First-principles data

Crystal & Space group & Case & Theory & Remark & Result \\
\hline
amorphous InGaZnO$_{4}$ with a low mass density of 4.75 g cm⁻³ & - & H atom (of a hydroxyl; nearest O at 0.992 and 1.80 Å; its O has Ga at 1.92 Å (which has 4 O), In at 2.21 Å (5 O)) at interstitial H (charge -1; as a hydroxyl; nearest metals Ga at 2.5 Å, Zn at 2.7 Å, In at 2.8 Å, In at 3.1 Å and In at 3.1 Å) & r2SCAN & such values missed their lab check, which had only other elements; a learned potential made the glass; metals trap two of the electrons, and in HSE06 such forms are almost never as stable as charge +1; includes a lasting rearrangement of the glass & quadrupole coupling C_Q of ²H 0.216 MHz; field-gradient asymmetry η 0.09 \\
c-Si & - & N$_{\mathrm{Si}}$–Au$_{\mathrm{Si}}$ pair, charge 0, spin 1, about C3v symmetry, nucleus: Au with 3 Si at 2.41 Å, part of the defect and with the most spin & PBEsol on HSE06 geometries & the ground state is unsure & net spin on the atom (in its Voronoi cell) 0.331 electrons \\
gaseous TaOI2 & - & name: diiodooxotantalum & ωB97M-V//ωB97X-D3(BJ) & - & Ta 5d share of the orbital emptied by vertical ionization 72 %; Ta 6s share of the orbital emptied by vertical ionization 22 %; root-mean-square radius of the orbital emptied by vertical ionization 1.4 Å \\
HF-induced Ge-H cleavage in Ge(GeH$_{3}$)$_{2}$F-H (Ge cluster model, aqueous) & - & 3 further explicit waters, etchant at 1 mol/L, associative path & PBE0-D3(BJ)/SMD//B3LYP-D4 & this method missed its lab check; the change with temperature is unreliable; ωB97M-V's barriers for Ge and SiGe are far above those from measured etch rates & log10 of the Eyring rate per bond in s⁻¹ (80 °C, 1 mol/L of etchant) -5.4 \\
amorphous In-Ga-Zn oxide (In:Ga:Zn = 5:1:6) & - & Zn atom (bonded to 4 O at 1.90 to 2.01 Å), defect-free, quenched sample 2 & r2SCAN & such values missed their lab check; a learned potential made the glass & quadrupole coupling C_Q of ⁶⁷Zn 14.7 MHz; field-gradient asymmetry η 0.37 \\
oxygen vacancy near the a-Al$_{2}$O$_{3}$/a-InGaZn$_{4}$O$_{7}$ interface & - & 5.0 Å into the amorphous InGaZn4O7 from interface 2, at a site bonded to 1 Ga + 3 In + 1 Zn & HSE06 & one site in one model; a metastable level; the glass itself may hold the carrier; this method missed its lab check & transition level above valence band of amorphous InGaZn4O7 (+1/0) 2.29 eV; transition level below conduction band of amorphous InGaZn4O7 (+1/0) 0.18 eV; transition level above valence band of amorphous Al2O3 (+1/0) 2.53 eV; transition level below conduction band of amorphous Al2O3 (+1/0) 2.91 eV \\
Cd & P63/mmc & coherent twin boundary on (10-12), after sliding sideways from the ideal structure & RPBE on r2SCAN geometries & not checked against measurements & fault energy 15.9 mJ/m² \\
OH-terminated amorphous Al$_{2}$O$_{3}$ (7.2 OH nm⁻²) & - & reaction O-H* + Mo(NtBu)2(NMe2)2 → O-Mo(NtBu)2(NMe2)* + HNMe2 (Mo(NtBu)2(NMe2)2 = bis(tert-butylimido)bis(dimethylamido)molybdenum) at a full inhibitor layer of butylphosphonic acid (bound by BuPO3H2 + OH* → PC4H10O3* + H2O; 5.4 per nm²), 1.11 nm² cell, gas at 10 Pa & transition-state theory on r2SCAN+rVV10 & not checked against measurements; crowded by its periodic images; from a constrained structure, not a true saddle; one patch of a glass that a learned potential made; the final products' energy is unknown; the reference layer relaxed to a lower form; the slab has a lower form; with estimated vibrations & log10 of the net rate per site in s⁻¹, ignoring competing reactions (150 °C) -209.9; log10 of the net rate per site in s⁻¹, ignoring competing reactions (250 °C) -170.9; log10 of the net rate per site in s⁻¹, ignoring competing reactions (350 °C) -144.4 \\
ZrGeTe & P4/nmm & r2SCAN structure & r2SCAN & - & product ρλ of resistivity and mean free path (constant mean free path, along a) 22.3 ×10⁻¹⁶ Ω m²; product ρλ of resistivity and mean free path (constant mean free path, along c) 167 ×10⁻¹⁶ Ω m²; product ρλ of resistivity and mean free path (constant mean free path, from the conductivity's mean over directions) 31.4 ×10⁻¹⁶ Ω m² \\
OSiO* dissociation to SiO* + O* at the (10$\bar{1}$5) surface of ruthenium & - & - & RPBE//rev-vdW-DF2 & - & activation barrier from the adsorbed reactant 1.01 eV \\
Pt(CH$_{3}$)$_{2}$ on Pt(111) & - & - & rev-vdW-DF2 & - & net Bader charge on the adsorbate 0.17 e; work function change on adsorption (one adsorbate per 1.29 nm²) -0.57 eV; highest harmonic wavenumber of the adsorbate 3036 cm-1 \\
gas-phase EI fragmentation pathway CHF$_{2}$ + e⁻ → CF$_{2}$ + H⁺ + 2e⁻ & - & - & B2GP-PLYP-D3(BJ)//ωB97X-D3(BJ) & not checked against measurements & thermochemical threshold energy at 0 K 16.35 eV \\
beta-Si$_{3}$N$_{4}$ & - & Va$_{\mathrm{N}}$–Si$_{\mathrm{N}}$ pair, charge -2, on the N site with 3 Si at 1.73 to 1.74 Å, atom: Si with 4 Si at 2.18 to 2.61 Å and 1 N at 2.81 Å, part of the defect & PBEsol ΔSCF on r2SCAN geometries & such values missed their lab check; the frozen core may make Si's shifts 10 to 20% too large & core-level Si 2p binding-energy shift (relative to the perfect crystal) -5.13 eV \\
YPb$_{2}$ & Cmcm & r2SCAN structure, axes c < a < b & r2SCAN + SOC & - & ballistic conductance per area (across the (111) plane) 0.449 ×10¹⁵ S/m² \\
reaction BC* → B* + C* on Ni/Si-terminated NiSi(111) & - & - & harmonic transition-state theory on RPBE//rev-vdW-DF2 & the surface itself rearranges & log10 of the backward rate constant in s⁻¹ (300 °C, per site at unit coverages) 2.9 \\
hydroxyl-covered monoclinic HfO$_{2}$($\bar{1}$11) with OH densities of 2.3 nm⁻² (terminal) and 2.3 nm⁻² (bridging) & - & C atom (bonded to 3 H and Ga; C-Ga 1.99 Å; one of 2 alike) of intact adsorbed GaMe3, coverage 0.76 per nm² & r2SCAN ΔSCF on r2SCAN+rVV10 geometries & not checked against measurements & core-level C 1s binding-energy shift (relative to C bonded to 3 H and Ga in gaseous GaMe3) -1.23 eV; initial-state part of the C 1s shift (relative to C bonded to 3 H and Ga in gaseous GaMe3) 0.09 eV; final-state (screening) part of the C 1s shift (relative to C bonded to 3 H and Ga in gaseous GaMe3) -1.32 eV \\